Computed values

[HSE06] MoWCo4Ni2 in Cmmm, +2.4% biaxial strain in the (010) plane: theoretical band gap = 0.00 eV
[HSE06] Zn4O3S in I-42m, +0.8% uniaxial strain along [110]: theoretical band gap = 2.29 eV
[HSE06+D3(BJ)] monoclinic SSc2SeTe in Pm: theoretical band gap = 0.96 eV
[PBEsol] tetragonal IrLaPdSb2 in P4/nmm, -4.5% strain applied along the [001] axis: theoretical band gap = 0.00 eV
[PBEsol] RuPd2NiSi4 in Pm, +0.5% uniaxial strain along [010]: theoretical band gap = 0.00 eV
[WC] cubic Au2LiMn in Fm-3m, moments at tetrahedral angles: theoretical band gap = 0.00 eV
[TASK] orthorhombic Al2FeV in Cccm: theoretical band gap = 0.00 eV
[PBEsol] monoclinic Al2AsGa4Sb5 in C2, ε_biax = +1% in the (001) plane: theoretical band gap = 0.30 eV
[N12] trigonal Ge3SSe2Te3 in P3m1: theoretical band gap = 0.00 eV
[HSE06] trigonal ordered Cd0.875Zn0.125S0.75Se0.25 in P3m1: theoretical band gap = 1.77 eV
[GW (G₀W₀@HSE06)] tetragonal ordered Ba0.5Sr0.5TiSn2O6 in I4mm, ε_biax = +2% in the (001) plane: theoretical band gap = 3.24 eV
[HSE06] rhombohedral CdHLiSe in R-3m: theoretical band gap = 2.92 eV
[PBEsol] trigonal Bi2MgO6 in P-31m (remark: doubtful: two programs disagree under PBEsol): theoretical band gap = 0.26 eV [experiment: Bi2MgO6 (P42/mnm): band gap = 1.8 eV (approximate, n-type conducting)]
[r²SCAN+rVV10] rhombohedral In4N3P in R3m: theoretical band gap = 0.00 eV
[LDA] hexagonal ordered Cs0.5Rb0.5LaO2 in P-6m2, -1% strain applied along the [1-100] axis: theoretical band gap = 2.98 eV
[HISS+SOC] hexagonal CoHf3SSeTi3 in P-6, ε_biax = +0.8% in the (0001) plane: theoretical band gap = 0.00 eV
[HSE06] orthorhombic KSe3SrY in Cmcm (remark: doubtful: the cell's symmetry or starting geometry may have kept it from a lower structure): theoretical band gap = 2.80 eV
[HSE06] tetragonal BaHLiO in P4/nmm: theoretical band gap = 3.37 eV
[SCAN+rVV10] tetragonal CoHfPd2 in P4/mmm: theoretical band gap = 0.00 eV
[r²SCAN] hexagonal Fe6GaSn in P-6m2: theoretical band gap = 0.00 eV
[r²SCAN] rhombohedral Cu4Pt3 in R3m, ε_biax = +1.5% in the (10-10) plane: theoretical band gap = 0.00 eV
[HSEsol] orthorhombic O8Ta3 in Pmma, -0.75% strain applied along the [010] axis: theoretical band gap = 0.00 eV
[MVS] orthorhombic MnPb4 in Fmmm, in the MnSn4 lattice: theoretical band gap = 0.00 eV
[LDA] trigonal Mo2Se8SnW in P3m1: theoretical band gap = 0.00 eV